Simulation summary

Pb₃Se₃SnTe (#99), Pb_{Te}[0], 32-atom cell, chemical potentials of the pure elements by r2SCAN+rVV10 (remark: doubtful) => ΔEf 1.72 eV